Computed values

rev-vdW-DF2 run on ZrAgAl(11-20) surface in P6₃/mmc, #194, 4.5 Å thick (remark: doubtful: it includes the strain energy of another functional's geometry) finished: surface energy = 1.49 J/m²
hybrid DFT (HSE06) run on Ba₂NiF₆(10-10) surface in P-3m1, #164, 9.9 Å thick finished: theoretical band gap = 5.43 eV
DFT (PBEsol) run on PbHf₂ZrO₇ in P2₁/m, #11 finished: volume = 14.4 Å³ per atom
DFT (PBEsol) run on LaScCu₄ in P6/mmm, #191 (remark: without LO-TO splitting) finished: top optical phonon = 214 cm⁻¹
hybrid DFT (HSE06) run on TaNiSi in Pnma, neutral Si-on-Ni antisite, 24-atom cell finished: density of states within about 0.4 eV of the Fermi level = 0.299 states/eV per atom
r2SCAN+rVV10 run on ZnIn2SSe3 in P1, I substituting for Se (site 2 of 3), 1 in 15 (remark: doubtful: it includes the strain energy of another functional's geometry) finished: substitution energy = 1.35 eV
DFT (PBEsol) run on Ni₈Al in I4/mmm, #139, neutral Ni vacancy (VNi) (next to 2 Al and 10 Ni), 27-atom cell, Ni-rich growth conditions finished: defect formation energy = 1.65 eV
r2SCAN+rVV10 run on CsNi₂F₆ in I4₁/amd, #141 finished: density of states within about 0.4 eV of the Fermi level = 0.250 states/eV per atom, spin polarisation near the Fermi level = 50.82 %, largest spin moment on one atom = 1.378 μB
hybrid DFT (HSE06) run on BaPtAl₂(11-20) surface in R3m, #160, 8.7 Å thick (remark: doubtful: it includes the strain energy of another functional's geometry) finished: surface energy = 0.84 J/m²
optB88-vdW run on AgInTe₂ in I-42d, #122 finished: theoretical gap between filled and empty levels = 0.043 eV
DFT (r2SCAN) run on La₄Sb₃O₄ in C2, #5, neutral La vacancy (VLa) (site 2 of 3), 33-atom host supercell, chemical potentials taken from the elemental phases finished: defect formation energy = 6.59 eV
optPBE-vdW run on L12 MnNi₃ in Pm-3m, #221 (remark: doubtful: the average over energy may be far from the value at the Fermi level itself, and can even change the other way) finished: density of states within about 0.4 eV of the Fermi level = 1.172 states/eV per atom, spin polarisation near the Fermi level = 8.77 %
DFT (r2SCAN) run on hexagonal U₂N₃(0001) surface, 5.7 Å thick finished: surface energy = 1.26 J/m²
DFT (PBEsol) run on Ba₃Ti₂MnO₉ in P-3m1, #164 finished: mean electron mass = 0.61 electron masses
DFT (PBEsol) run on Fe₃Ge in Pm-3m, #221, Si incorporated on the Fe sublattice (SiFe), site fraction 1/24 finished: mean distance from the doped site to its 12 nearest neighbours = 2.524 Å, change in volume per atom = -1.086 %
PET-OMat-S (machine-learned potential) run on SrB₂C₂ in I4/mcm, #140 finished: shear modulus (Hill average) = 86.74 GPa, Young's modulus (Hill average) = 210.7 GPa, elastic constant C11 = 351.6 GPa, elastic constant C12 = 171.7 GPa, elastic constant C13 = 19.01 GPa, elastic constant C33 = 151.5 GPa
MS2 run on Rb₃NbSe₃Te in R3m, #160, neutral Nb antisite on the Te site (NbTe), 32-atom host supercell finished: net spin moment of the cell = 5 μB, largest spin moment on one atom = 3.155 μB
r2SCAN+rVV10 run on MnPdO₄ in C2/m, #12, atomically thin sheet, 1L (remark: not the ground state) finished: cleavage energy = 0.37 J/m²
hybrid DFT (HSE06) run on Ti₂CO, film with its surfaces parallel to the (110) planes, roughly 8 Å in thickness, outermost Ti sites occupied by Mn (remark: doubtful: the result may owe much to the strain of another method's geometry) finished: work function = 4.43 eV
vdW-DF-cx run on Ti₈C₅O₃ in R-3m, #166, neutral Ti vacancy (VTi) (next to 4 C and 2 O), 32-atom host supercell, chemical potentials taken from the elemental phases (remark: doubtful: it includes the strain energy of another functional's geometry) finished: defect formation energy = 5.39 eV
DFT (LDA) run on Al₂GeSiO₇ in Cc, #9, neutral Ge antisite on the Si site (GeSi), 44-atom host supercell, chemical potentials taken from the elemental phases (remark: doubtful: it includes the strain energy of another functional's geometry) finished: defect formation energy = 3.50 eV
DFT (r2SCAN) run on lithium niobate-type MgTiO₃, Br incorporated on the O sublattice (BrO), site fraction 1/24 finished: theoretical widest gap near the Fermi level = 3.277 eV, theoretical gap between filled and empty levels = 0.223 eV [measured: undoped MgTiO3 (R-3): band gap 3.7 eV (298 K)]
hybrid DFT (HSE06) run on Hf₂CuZn₆ in P-3m1, #164 (remark: doubtful: it includes the strain energy of another functional's geometry) finished: energy of formation = -0.12 eV per atom
DFT (r2SCAN) run on K2BaPtO4 in I-4m2, Bi substituting for Pt, 1 in 4 finished: lattice constant a = 6.335 Å, lattice constant c = 7.086 Å, mean distance from the doped site to its 4 nearest neighbours = 2.121 Å, change in volume per atom = 2.398 %